Within hybrid DFT (HSE06), the Hf–Mg complex (Hf(Al)–Mg(Al)) in theta-Al₂O₃ (charge +1, spin 1/2, on the Al site with 6 O at a mean 1.93 Å and the Al site with 6 O at a mean 1.93 Å, about C1 symmetry, nucleus: O with 2 Al at 1.73 Å and 1 Mg at 1.97 Å, 2.9 Å from the atom with the most spin) (remark: HSE06, which gave the structure, may spread the hole too far) is found to have a p-orbital spin population in the atom's PAW sphere of 0.021 electrons.
Within r²SCAN+rVV10, the reaction B(C2H5)3(g) → B(C2H5)2* + C2H5* (dissociative adsorption; B(C2H5)2 goes to the N atom and C2H5 to the Al atom) at two top atoms that face each other across a trough (bare Al and bare N) on bare AlN (101̄0) surface (1.23 nm² supercell) (remark: not checked against measurements) is found to have a binding energy of the reactant to the surface (negative if bound) of -1.97 eV and a ΔE from reactants at infinite separation to product of -1.93 eV.
The ligand transfer F* + CH3COOH → CH3COO* + HF, which hands CH3COO to a top Zr atom (originally bonded to 6 F) on (100) crystal plane of beta-phase ZrF₄, as a surface (1.54 nm² surface cell) was studied in ωB97M-V//r²SCAN+rVV10 (remark: r2SCAN+rVV10 missed its lab check on barriers; a lower path may exist), where its reaction barrier with respect to the adsorbed reactant equals 1.11 eV, its E_TS relative to the separated reactants equals -0.65 eV and its barrier for the reverse step, starting from the adsorbed products equals 0.20 eV.
Within r²SCAN+rVV10, the reaction N-Si(SiCl3)Cl2* + NH2 → N-Si(SiCl3)Cl(NH2)* + Cl (ligand's substitution by a radical; following N-H* + Si2Cl6 → N-Si(SiCl3)Cl2* + HCl; the grafted Si is bonded to one NH of the surface; SiCl3 = trichlorosilyl) on β-Si3N4(0001) with 6.0 NH2 and 6.0 NH per nm² (1.50 nm² cell) is found to have a new Si-N bond length in the product of 1.70 Å.
The band of the symmetric Mo-O stretch of O bonded to Mo (one mode per cell) at the reacting site after the step O-H* + MoO2Cl2 → O-MoO2Cl* + HCl on TiN(111), with a full layer of O in the places of the next N, and H on one O in three (0.9 nm² cell) was studied in DFT-PBEsol (remark: not checked against measurements; an idealized termination; the product may have lower forms), where its IR intensity per cell with the field normal to the surface equals 38 km/mol.
Within ωB97M-V/SMD//B3LYP-D4, SiF₃–SiH₂SiH₃ in an aqueous environment (pre-attack state, target bond denoted by the dash) is found to have a Wiberg bond order between the central Si and the leaving Si of 0.93, an IAO-derived charge of the silicon center of 1.70 e, a net atomic charge of the leaving Si from IAO population analysis of 0.14 e, a HOMO energy of -10.475 eV and an energy of the lowest unoccupied molecular orbital (which may be diffuse) of 0.855 eV.
An O atom (bonded to N, and to Cu of the surface) of intact adsorbed N2O on clean Cu(100) surface (at a coverage of 0.99/nm²) was studied in PBEsol ΔSCF on r²SCAN+rVV10 geometries (remark: at best metastable, as a reacted form is lower), where its E_B(O 1s) (E_F = 0, calibrated to one experimental line) equals 530.37 eV.
Within transition-state theory with Eckart tunneling on PBE0-D3(BJ)//ωB97X-D3(BJ), the gas-phase abstraction Rh(MeCp)(chd) + CH3 → Rh(cyclo[C(CH2)CHCHCHCH])(chd) + CH4 (chd: 1,3-cyclohexadiene) (remark: not checked against measurements) is found to have a log10 rate constant (cm3 molecule-1 s-1, 100 °C, high-P limit) of -16.8, a log10 rate constant (cm3 molecule-1 s-1, 200 °C, high-P limit) of -16.2, a log10 rate constant (cm3 molecule-1 s-1, 300 °C, high-P limit) of -15.7 and a log10 rate constant (cm3 molecule-1 s-1, 400 °C, high-P limit) of -15.3.